Calculated properties

When NaMgSb (P4/nmm, no. 129) is calculated with AM05, the stiffness matrix element C33 is 51.17 GPa, the stiffness matrix element C44 is 13.01 GPa, the Poisson's ratio (Hill) is 0.258, the polycrystalline P-wave velocity is 3.797 km/s, the transverse wave speed c$_T$ in a polycrystalline solid is 2.169 km/s and the Debye temperature from elastic constants is 238.0 K.
When InP (F-43m) is measured, the microindentation hardness is 540 kgf/mm². When InP (zincblende, F-43m) is measured, the Poisson's ratio is 0.369 (300 K, stress and strain within {111} plane; derived from measured elastic constants, ultrasonic wave velocity), the longitudinal speed of sound is 5.13 km/s (300 K) and the transverse speed of sound is 3.103 km/s (300 K, one of two shear modes). We ran PBEsol on wurtzite InP (P63mc) and found that its stiffness matrix element C33 is 130.0 GPa, its stiffness matrix element C44 is 26.44 GPa, its Poisson's ratio (Hill) is 0.293, its Vickers hardness H$_V$ from an empirical formula is 4.819 GPa, its polycrystalline P-wave velocity is 4.785 km/s and its transverse wave speed c$_T$ in a polycrystalline solid is 2.587 km/s.